Computed values

N12 gives GaSCl (P3m1) (remark: doubtful: it includes the strain energy of another functional's geometry) an E_f of -0.88 eV/atom.
r2SCAN gives WMoIrCu (Pmm2) (under uniaxial strain of +1% in the [010] direction) a length of lattice vector a of 2.724 angstrom, a lattice parameter b of 4.417 angstrom, a c-axis length of 4.794 angstrom, a ρ_calc of 15.42 g/cm³, an average distance from each atom to its closest neighbor of 2.698 angstrom and a shortest Mo–neighbor distance in the first coordination shell of 2.686 angstrom.
HISS gives HfTiTa₂Se₂Te₆ (P1) a computed VBM–CBM gap of 0.00 eV.
HSE06 predicts that In₂Ga₂PSb₃ (R3̄m) (remark: doubtful) has a DOS within ~0.2 eV of E_F of 0.405 states/eV per atom.
rev-vdW-DF2 gives Pt₃MoSe₆Te₂ (Pmm2) a V/N of 21.9 Å³ per atom.
MACE-MPA-0 (machine-learned potential) gives ZnScBi (P4/nmm) (remark: doubtful: it relaxed to a cell whose proportions differ from the given one's by over 8%) an arithmetic mean of the Voigt and Reuss shear moduli of 24.94 GPa, a modulus of elasticity (Hill average) of 59.28 GPa, a second-order elastic constant C11 of 63.04 GPa, a second-order elastic constant C12 of 16.82 GPa, a second-order elastic constant C13 of 15.26 GPa and a second-order elastic constant C33 of 64.55 GPa.
PBEsol predicts that CdZnTe₂ (P4̄m2) (under uniaxial strain of +3% in the [110] direction) has a hole eff. mass (directional harmonic avg.) of 0.151 mₑ, a median ħω of optical transitions of 4.059 eV, an energy difference ΔE with respect to the unstrained lattice of 2.730 meV atom⁻¹ and a uniaxial stress σ (positive in tension) of 1.013 GPa.
PBEsol predicts that NaScAsH (P6₃mc) (fixed NaAlAsH cell) has an average distance from each atom to its closest neighbor of 2.181 angstrom and a Sc-site bond distance averaged over the first neighbor shell of 1.918 angstrom.
SevenNet-l3i5 (machine-learned potential) predicts that Rh₄Sb₄SeS₃ (R3) (ε_biax = -1.5% in the (0001) plane) has a V/N of 19.0 Å³ per atom.
SevenNet-0 (machine-learned potential) predicts that PdAuSn (F4̄3m) has a minimum optical phonon frequency ω_min at the Γ point (imaginary modes negative) of 76.45 cm-1.
r2SCAN predicts that LuBiO2 (R-3m) (+0.75% uniaxial strain along [0001]) has a DOS within ~0.2 eV of E_F of 0.114 states/eV per atom, an energy difference ΔE with respect to the unstrained lattice of 0.651 meV atom⁻¹ and a uniaxial stress σ (positive in tension) of 1.800 GPa.
MACE-MPA-0 (machine-learned potential) predicts that Sr₄Ru₂CoNiSi₄ (Aem2) has an isotropic aggregate V_S of 2.258 km/s and a Debye temperature (elastic) of 258.3 K.
vdW-DF3-opt2 gives C₆H₁₄N₄O₄S₂ (P1̄) (P = 0.5 GPa) a computed lowest direct band-gap energy E_dir of 2.358 eV.
MVS predicts that Hf₄ZrS₈Te₂ (P3m1) has a DOS within ~0.4 eV of E_F of 0.203 states/eV per atom.
PBEsol predicts that Sc3SiS2 (Immm) (-0.5% biaxial strain in the (001) plane) has a V/N of 17.8 Å³ per atom.
vdW-DF-cx predicts that MgTiIrAl (F-43m) has an arithmetic mean of the Voigt and Reuss shear moduli of 78.93 GPa, a modulus of elasticity (Hill average) of 203.1 GPa, a second-order elastic constant C11 of 211.0 GPa, a second-order elastic constant C12 of 132.4 GPa and a second-order elastic constant C44 of 125.5 GPa.